Simulation summary

## Cs$_{5}$HBr$_{4}$ in Fmmm, No. 69, $\mathrm{S_{Br}}$ (site 2 of 2), 1 out of 12
DD-r²SCANH results
largest local magnetic moment (spin contribution): 0.883 Bohr magnetons

## In4GaN5 in Imm2, (100) surface, 6.9 Å film
SOGGA results
remark: doubtful: it includes the strain energy of another functional's geometry
E$_{surf}$: 1.5 J m⁻²

## Ti$_{5}$Nb$_{3}$CN$_{7}$ in Cm, No. 8, $\mathrm{Ta_{Nb}}$ (site 2 of 2), 1 out of 6
r²SCAN+SOC results
remark: doubtful: it includes the strain energy of another functional's geometry
energy of substitution: 0.0 eV

## BaCuAsS$_{4}$ in I-4, No. 82, neutral $\mathrm{As_{Cu}}$, 28-atom simulation cell
DFT-LDA results
computed largest energy gap near the Fermi level: 1.137 eV
computed highest occupied to lowest unoccupied eigenvalue gap: 0.000 eV

## SrAs in Immm, No. 71, (100)-oriented surface, film 13.7 angstroms in thickness
rev-vdW-DF2 results
remark: doubtful
vacuum work function: 3.0 eV

## Mn$_{2}$Fe$_{5}$Co in P-6m2, No. 187
GGA-PBEsol results
elastic modulus C$_{13}$: 149.5 GPa
elastic modulus C$_{33}$: 615.6 GPa
elastic modulus C$_{44}$: 173.7 GPa
ν$_{H}$: 0.241
polycrystalline longitudinal elastic wave velocity v$_{l}$: 7.661 km s⁻¹
isotropic aggregate V$_{S}$: 4.474 km s⁻¹

## alpha-CuInSe$_{2}$, $\mathrm{As_{In}}$, doped with 10% arsenic
HSE results
computed largest energy gap near the Fermi level: 0.914 eV
computed highest occupied to lowest unoccupied eigenvalue gap: 0.914 eV
expt.: undoped CuInSe2 (chalcopyrite, I-42d): band gap = 1.02 eV

## Y$_{4}$AuGaO in P2$_{1}$/m, No. 11, neutral $\mathrm{Ga_{Y}}$ (next to 1 O), 28-atom cell, chemical potentials of the pure elements
optB88-vdW results
remark: doubtful: it includes the strain energy of another functional's geometry
formation energy E$_{f}$: 1.2 eV

## NaCuCd$_{4}$In$_{2}$S$_{8}$ in Amm2, No. 38
WC results
directionally averaged hole effective mass (harmonic mean): 0.326 m_e
mixing enthalpy with respect to Fmm2 NaCd$_{2}$InS$_{4}$ and Fmm2 CuCd$_{2}$InS$_{4}$: 14.38 meV/atom

## In8As3Sb5 in Cm
GGA-PBEsol results
atomic volume: 32 Å3/atom

## Ca$_{2}$PtAl$_{3}$ in P6$_{3}$/mmc, No. 194
SOGGA results
DOS within ~0.4 eV of E$_{F}$: 0.364 states/eV per atom

## CuPS in Pnma, No. 62, (010)-oriented surface, film 3.5 angstroms in thickness
HSE results
conduction band minimum below the vacuum level: 3.8 eV

## Li$_{2}$MnBr$_{4}$ in Cmmm, No. 65, $\mathrm{Cl_{Br}}$ (5-fold site), 1 out of 16
HSE results
computed largest energy gap near the Fermi level: 4.448 eV
computed highest occupied to lowest unoccupied eigenvalue gap: 4.448 eV
net magnetic moment of the simulation cell (spin only): 20 Bohr magnetons
largest local magnetic moment (spin contribution): 4.658 Bohr magnetons

## RbInS$_{2}$ in R-3m, No. 166
GGA-PBEsol results
conduction-band effective mass: 0.20 m_e

## SnSi$_{2}$Ge$_{3}$ in P-4m2, No. 115, neutral $\mathrm{V_{Si}}$ (site 2 of 2), 24-atom simulation cell
r²SCAN results
mean outward relaxation of the nearest neighbours around the defect: -0.574 Å
maximum host-atom displacement: 2.224 Å

## Ag$_{6}$GeSO$_{8}$ in I4$_{1}$/amd, No. 141, $\mathrm{Mo_{Ag}}$ (5-fold site), 1 out of 12
r²SCAN results
a: 6.910 Å
c-axis length: 18.67 Å
mean distance between the dopant and its 2 nearest neighbours: 1.951 Å
change in average atomic volume: -0.067 %

## CsAc2F7 in Cmmm
r²SCAN results
enthalpy of formation: -4.1 eV/atom

## BaAuO$_{2}$ in P6$_{3}$/mmc, No. 194, (11-20)-oriented surface, film 6.3 angstroms in thickness
r²SCAN+D3(BJ) results
E$_{surf}$: 0.5 J m⁻²

## TiSiC$_{2}$ in R3m, No. 160, vanadium at the Ti position (site 2 of 2), 1 out of 8
GGA-PBEsol results
computed largest energy gap near the Fermi level: 0.871 eV
computed highest occupied to lowest unoccupied eigenvalue gap: 0.000 eV

## Mg$_{2}$Cu$_{3}$Ga in P6$_{3}$/mmc, No. 194, $\mathrm{Li_{Ga}}$, 1 out of 6
MACE-MPA-0 (machine-learned potential) results
energy of substitution: 0.6 eV

## CrPS$_{3}$Te in C2/m, No. 12, two-dimensional structure, 1-layer-thick film
HSE results
computed band-gap energy: 1.8 eV

## orthorhombic perovskite SrZrO$_{3}$ in Pnma, No. 62
HSE results
computed largest energy gap near the Fermi level: 5.334 eV
computed highest occupied to lowest unoccupied eigenvalue gap: 5.334 eV

## Ni$_{4}$AuAl$_{3}$ in P4/mmm, No. 123, $\mathrm{In_{Al}}$ (site 1 of 3), 1 out of 12
r²SCAN results
DOS within ~0.4 eV of E$_{F}$: 0.475 states/eV per atom

## CsMgInAs$_{2}$ in C2/m, No. 12, (010)-oriented surface, film 8.8 angstroms in thickness
PET-MAD-S 1.6 (machine-learned potential) results
E$_{surf}$: 0.5 J m⁻²